First-principles data

Crystal  Case  Functional  In(central)–N(leaving) Wiberg index  IAO net charge q(In) of the central atom [e]  Leaving N atom charge (IAO) [e]  Wiberg bond index of the forming In–F bond
first TS of the aqueous In(OH)$_2$(H$_2$O)-NH$_2$ + HF reaction (In-N bond breaking, cluster model of InN)  3 further explicit waters, etchant at 1 mol/L, a path on which the metal first binds the new group; at this point: In-F forms  ωB97M-V/SMD//B3LYP-D4  0.38  1.59  -0.81  0.09